ruthenium (space group No. 194), self-supporting film (orientation (101̄0), thickness 0.7 nm), 6 atomic planes, Ru termination top and bottom with bulk-truncated d12 = 0.78 Å, ordered H adsorption on the top side, coverage 8.7 atoms/nm², 300 K, I ∥ [12̄10] by r²SCAN (remark: not checked against measurements; magnetic here, unlike the bulk, perhaps spuriously; functionals differ widely on its moments) → Sharvin conductance per unit width 13.3 G₀/nm, ballistic conductance normalised to cross-sectional area 1.47 ×10¹⁵ S/m², ballistic conductance per unit area relative to bulk 1.01, conductivity ratio σ/σ_bulk assuming equal, constant relaxation times 0.738, relative contribution of the majority spin channel to the total ballistic conductance 47 %, fraction of the adsorbate-free film's ballistic conductance along the same lattice direction 0.904
wurtzite GaN with Sc on 41.7% of the cation sites, (0001) film at +1% biaxial strain, one quasi-random Ga28Sc20N48 cell, uniform polarization reversal through the layered hexagonal structure by GGA-PBEsol (remark: not checked against measurements) → transition-state energy for polarization switching, relative to the initial polar state 187.4 meV per formula unit, energy of the switched state relative to the initial state, with the dopant sites unchanged -1.3 meV per formula unit
gas-phase reaction Cu(hfac)2 → Cu(hfac)(CF3) + CF3C(O)CHCO, hfac: hexafluoroacetylacetonate by r2SCAN+rVV10//PBE0-D3(BJ) (remark: the same calculation in ωB97M-V missed its lab check on main-group barriers; the saddle lies below the separated products; a bond opens before this saddle, over an unknown barrier) → activation enthalpy ΔH‡ at 298 K, one step 214.0 kJ/mol
Si-N hydrolysis in SiF₃-NHSiH₃ (SiN cluster model, aqueous, F⁻-assisted), 3 additional explicit H₂O, etchant at 1 mol L⁻¹, associative reaction path by r2SCAN-D4/SMD//B3LYP-D4 (remark: this method missed its lab check) → Gibbs free energy of the product complex relative to the separated reactants at 25 °C -45.6 kJ/mol
Te interstitial impurity inside a free-standing trigonal-prismatic (2H) MoTe₂ monolayer by HSE (remark: the same atoms are lower as another defect; such sites, shapes and spins missed their lab check) → N_↑ − N_↓ (q = +2) 0.0 μ_B, N_↑ − N_↓ (q = +1) 1 μ_B
zinc-blende-type AlN alloyed with Zn and Hf at cation fractions of 12.5% and 12.5%, respectively, zero stress, one Al₃₆Zn₆Hf₆N₄₈ special quasirandom structure (SQS) by r2SCAN+rVV10 → ECN(Al) 4.0, mean bond distance of Al to its bonded neighbours 1.898 Å, ECN(Hf) 4.0, mean bond distance of Hf to its bonded neighbours 2.032 Å, ECN(Zn) 3.9, mean bond distance of Zn to its bonded neighbours 2.034 Å
isolated system of one neutral sulfur atom and one neutral vanadium atom, spin treatment: unrestricted, state: lowest found by scalar-relativistic r2SCAN → expectation value of the total spin-squared operator S² at r = 0.2 Å 3.75, expectation value of the total spin-squared operator S² at r = 0.25 Å 0.75, expectation value of the total spin-squared operator S² at r = 0.3 Å 0.75, expectation value of the total spin-squared operator S² at r = 0.35 Å 0.75, expectation value of the total spin-squared operator S² at r = 0.4 Å 0.75, expectation value of the total spin-squared operator S² at r = 0.45 Å 0.76
the gas-phase dissociative ionization e⁻ + HOCO → C(OH) + O⁺ + 2 e⁻, parent molecule: hydroxyformyl radical by B2GP-PLYP-D3(BJ)//ωB97X-D3(BJ) (remark: not checked against measurements) → thermochemical reaction threshold ΔE(0 K) 20.21 eV